DFT results

## Hf2Au (I4/mmm, no. 139), -2.25% [100] uniaxial strain
PBEsol results
c-axis lattice parameter: 11.72 Å
density: 15.52 g/cm3
mean nearest-neighbour distance: 2.945 Å
minimum first-shell distance around Au: 2.945 Å
longest Au–X distance (X = first-shell neighbor): 3.220 Å
mean ε_trans: 0.766 %
observed: unstrained Hf2Au (C11b, I4/mmm): a = 3.231, c = 11.606 Å

## In4CN3 (Pm-3m, no. 221), using the Zr4CN3 cell parameters
PBEsol results
mean nearest-neighbour distance: 2.292 Å
average distance from the In site to its 6 nearest neighbors: 2.292 Å